## B4Os3Ru (P-6m2)
HSE06 hybrid DFT results
volume: 10.1 Å³/atom